Pb$_2$Si$_3$C$_5$ (C2, #5) by DFT (PBEsol) → formation energy from the elements 0.5 eV per atom
antifluorite Mg$_2$Ge by CHGNet 0.3.0 (machine-learned potential) → average volume per atom 22 A^3/atom
Sr2ZrTiO6 (I4/m) by DFT (r2SCAN) → computed electronic band gap 3.1 eV
ordered InP$_{0.5}$Sb$_{0.5}$ (P$\bar{4}$m2, #115), P-4m2 order with 67% unlike pairs by PET-OMAD-S (machine-learned potential) → energy relative to the Pmm2 ordering 2.639 meV atom⁻¹